{"formula": "In2Al3As3Sb2", "sg": "Imm2", "xc": "PET-OMat-S (machine-learned potential)", "ΔHf [eV per atom]": -0.25}
{"formula": "BaY2O2", "sg": "I4/mmm", "xc": "DFT (PBEsol)", "ΔHf [eV per atom]": -2.37}